{"formula": "Ir2BeB2", "sg": "#139", "xc": "DFT (r2SCAN)", "logarithmic mean energy of the phonons that couple [meV]": 22.7, "product of λ and the phonons' mean square energy in r2SCAN [meV²]": 296}
{"formula": "ThPt2Be2", "sg": "I4/mmm", "xc": "DFT (PBEsol)", "logarithmic mean energy of the phonons that couple [meV]": 16.1, "London penetration depth without defects [nm]": 48, "coherence length without defects [nm]": 1075, "product of λ and the phonons' mean square energy [meV²]": 371}
{"formula": "Sr2Mg", "sg": "#139", "xc": "DFT (PBEsol)", "logarithmic mean energy of the phonons that couple [meV]": 11.1, "product of λ and the phonons' mean square energy [meV²]": 37}
{"formula": "B1 lutetium monosulfide", "xc": "DFT (PBEsol)", "logarithmic mean energy of the phonons that couple [meV]": 11.5, "London penetration depth without defects [nm]": 35, "coherence length without defects [nm]": 257, "spread of the superconducting gap over the Fermi surface [%]": 54, "product of λ and the phonons' mean square energy [meV²]": 199}
{"formula": "SrPtN", "sg": "P42/mmc", "xc": "DFT (PBEsol)", "logarithmic mean energy of the phonons that couple [meV]": 23.4, "product of λ and the phonons' mean square energy [meV²]": 215}
{"formula": "CoAlSi", "sg": "#216", "xc": "DFT (PBEsol)", "logarithmic mean energy of the phonons that couple [meV]": 19.8, "London penetration depth without defects [nm]": 37, "coherence length without defects [nm]": 139, "spread of the superconducting gap over the Fermi surface [%]": 38, "product of λ and the phonons' mean square energy [meV²]": 385}
{"formula": "BaC", "sg": "C2/m", "xc": "DFT (PBEsol)", "logarithmic mean energy of the phonons that couple [meV]": 13.5, "product of λ and the phonons' mean square energy [meV²]": 290}
{"formula": "MoSi2-type Ti2Pd", "xc": "DFT (PBEsol)", "logarithmic mean energy of the phonons that couple [meV]": 16.1, "product of λ and the phonons' mean square energy [meV²]": 122}
{"formula": "Ca3Al2Si4", "sg": "#164", "xc": "DFT (PBEsol)", "logarithmic mean energy of the phonons that couple [meV]": 15.8, "London penetration depth without defects [nm]": 62, "coherence length without defects [nm]": 194, "spread of the superconducting gap over the Fermi surface [%]": 83, "product of λ and the phonons' mean square energy [meV²]": 285}
{"formula": "Zr3Ge", "sg": "#223", "xc": "DFT (PBEsol)", "logarithmic mean energy of the phonons that couple [meV]": 13.9, "London penetration depth without defects [nm]": 68, "coherence length without defects [nm]": 16, "spread of the superconducting gap over the Fermi surface [%]": 45, "product of λ and the phonons' mean square energy [meV²]": 258, "thermodynamic critical field at 0 K [mT]": 224}
{"formula": "LaRhP", "sg": "#109", "xc": "DFT (PBEsol)", "logarithmic mean energy of the phonons that couple [meV]": 14.2, "London penetration depth without defects [nm]": 80, "coherence length without defects [nm]": 109, "spread of the superconducting gap over the Fermi surface [%]": 29, "product of λ and the phonons' mean square energy [meV²]": 215}
{"formula": "AuGa2", "sg": "#225", "xc": "DFT (PBEsol)", "logarithmic mean energy of the phonons that couple [meV]": 8.9, "London penetration depth without defects [nm]": 32, "coherence length without defects [nm]": 1407, "product of λ and the phonons' mean square energy [meV²]": 89}
{"formula": "InP3 (indium triphosphide)", "sg": "#166", "xc": "DFT (PBEsol)", "logarithmic mean energy of the phonons that couple [meV]": 20.4, "product of λ and the phonons' mean square energy [meV²]": 193, "thermodynamic critical field at 0 K [mT]": 0}
{"formula": "CuS2 (copper disulfide)", "sg": "#58", "xc": "DFT (PBEsol)", "logarithmic mean energy of the phonons that couple [meV]": 18.2, "London penetration depth without defects [nm]": 46, "coherence length without defects [nm]": 1574, "product of λ and the phonons' mean square energy [meV²]": 218}
{"formula": "YIrP", "sg": "P63/mmc", "xc": "DFT (PBEsol)", "logarithmic mean energy of the phonons that couple [meV]": 12.8, "London penetration depth without defects [nm]": 49, "coherence length without defects [nm]": 56, "spread of the superconducting gap over the Fermi surface [%]": 40, "product of λ and the phonons' mean square energy [meV²]": 270}
{"formula": "RhHg2", "sg": "#123", "xc": "DFT (PBEsol)", "logarithmic mean energy of the phonons that couple [meV]": 9.3, "product of λ and the phonons' mean square energy [meV²]": 21, "thermodynamic critical field at 0 K [mT]": 0}
{"formula": "Ra3Pd2PtCd3", "sg": "#189", "xc": "DFT (PBEsol)", "logarithmic mean energy of the phonons that couple [meV]": 6.3, "product of λ and the phonons' mean square energy [meV²]": 17}
{"formula": "Rh2AgSn", "sg": "Fm-3m", "xc": "DFT (PBEsol)", "logarithmic mean energy of the phonons that couple [meV]": 12.1, "product of λ and the phonons' mean square energy [meV²]": 25}
{"formula": "Zr6RuPb2", "sg": "P-62m", "xc": "DFT (PBEsol)", "logarithmic mean energy of the phonons that couple [meV]": 11.7, "London penetration depth without defects [nm]": 76, "coherence length without defects [nm]": 32, "spread of the superconducting gap over the Fermi surface [%]": 38, "product of λ and the phonons' mean square energy [meV²]": 176}
{"formula": "LaGa4", "sg": "#139", "xc": "DFT (PBEsol)", "logarithmic mean energy of the phonons that couple [meV]": 9.4, "London penetration depth without defects [nm]": 48, "coherence length without defects [nm]": 1344, "product of λ and the phonons' mean square energy [meV²]": 82}
{"formula": "NaAlGe", "sg": "#129", "xc": "DFT (PBEsol)", "logarithmic mean energy of the phonons that couple [meV]": 12.8, "London penetration depth without defects [nm]": 122, "coherence length without defects [nm]": 2327, "product of λ and the phonons' mean square energy [meV²]": 124}
{"formula": "Ta7Ga", "sg": "#229", "xc": "DFT (PBEsol)", "logarithmic mean energy of the phonons that couple [meV]": 11.7, "London penetration depth without defects [nm]": 49, "coherence length without defects [nm]": 62, "spread of the superconducting gap over the Fermi surface [%]": 23, "product of λ and the phonons' mean square energy [meV²]": 153}
{"formula": "LiSc2Ru", "sg": "#225", "xc": "DFT (PBEsol)", "logarithmic mean energy of the phonons that couple [meV]": 18.0, "London penetration depth without defects [nm]": 53, "coherence length without defects [nm]": 3515, "product of λ and the phonons' mean square energy [meV²]": 212}
{"formula": "CaLaSi4", "sg": "#191", "xc": "DFT (PBEsol)", "logarithmic mean energy of the phonons that couple [meV]": 12.0, "London penetration depth without defects [nm]": 54, "coherence length without defects [nm]": 141, "spread of the superconducting gap over the Fermi surface [%]": 26, "product of λ and the phonons' mean square energy [meV²]": 408}